Simulation summary

At the r2SCAN+rVV10 level, Mo$_{2}$TiSe$_{2}$S$_{4}$ (No. 156) shows a spectral reflectance R(λ) at 450 nm of 44 %, a spectral reflectance R(λ) at 550 nm of 38 %, a spectral reflectance R(λ) at 633 nm of 33 % and a spectral reflectance R(λ) at 650 nm of 33 %.
At the r2SCAN+rVV10 shifted to the HSE06 gap level, C$_{6}$H$_{2}$Br$_{2}$ClF (No. 14) shows a direct optical absorption onset E$_{onset}$ at 1 μm⁻¹ of 4.82 eV, a calculated absorption edge offset above E$_{g}$ of 0.15 eV, a direct optical absorption onset E$_{onset}$ at 10 μm⁻¹ of 4.89 eV, an α$_{direct}$ at λ = 589 nm of 0.00 per μm and a maximum theoretical PV efficiency for a 0.5-micrometer-thick absorber (direct absorption only) of 0.0 %.
According to r2SCAN+rVV10, RuMn$_{2}$Te$_{6}$ (No. 162) has a tellurium 5p occupation number per atom of 4.3 and a tellurium 5p band centre (filled states only, Fermi level at zero) of -3.06 eV.
According to r2SCAN+U, VBaO$_{3}$ (No. 1) has a CBM effective mass of 9.70 m_e.
According to r2SCAN+rVV10, TlCsGeOS$_{2}$ (No. 12) has a germanium 4s occupation number per atom of 0.9, a VBM-referenced center of mass of the occupied Ge 4s partial DOS of -8.97 eV, a germanium 4p occupation number per atom of 1.4, a VBM-referenced center of mass of the occupied Ge 4p partial DOS of -4.55 eV, an oxygen 2p occupation number per atom of 5.0 and a VBM-referenced center of mass of the occupied O 2p partial DOS of -3.54 eV.
According to r2SCAN, TaRh8 (I4/mmm) has a maximum ρλ over the transport axes of 8.67 ×10⁻¹⁶ Ω m².
At the r2SCAN+rVV10 shifted to the HSE06 gap level, CH$_{3}$Cl$_{3}$Sn (No. 62) shows an index of refraction along a at a wavelength of 589 nm of 1.78, a refractive index for 589 nm light polarised parallel to the b-axis of 1.74 and a n (E ∥ c, λ = 589 nm) of 1.75.
At the r2SCAN level, NiFe$_{5}$Si$_{2}$ (No. 115) shows a CIELAB lightness L* of 78, an a* coordinate in CIELAB color space of 2, a colour coordinate b* of 0.00 and a chroma C* of 2.